crystal, method, remark, thermochemical reaction threshold ΔE(0 K) [eV]
gas-phase dissociative electron attachment e⁻ + GeEt2 → GeEt + C2H5⁻, CCSD(T)//ωB97X-D3(BJ), not checked against measurements, 2.81